S3Se3Te2Ti4 in #156
functional: r2SCAN+rVV10
mean atomic volume: 22.7 Å^3/atom

Ba3Sr3As2PBr3 in Cm, +1.2% biaxial strain in the (010) plane
functional: r2SCAN
mean atomic volume: 36.2 Å^3/atom

B2CuPt in #119, external pressure of 4.5 GPa
functional: r2SCAN
mean atomic volume: 12.3 Å^3/atom

Ag2CaMg2 in #139, under biaxial strain of +1% in the (100) plane
functional: r2SCAN
mean atomic volume: 23.4 Å^3/atom